GeSi₂O₆ [C222, no. 21] (+1.2% (100) biaxial strain) was studied in GGA-PBEsol, where its mean atomic volume equals 14.8 A^3/atom.